Computed values

Q: What does r2SCAN meta-GGA give for MnCo₂Ga₄ (#123) (remark: the magnetic order is undecided)?
A: The max. atomic moment is 3.10 μB, the volume magnetization μ_0M is 0.00 T, the absolute DOS spin polarization at E_F is 0.00 % and the energy of the lowest non-ferromagnetic order relative to the ferromagnetic state is -2 meV per magnetic atom.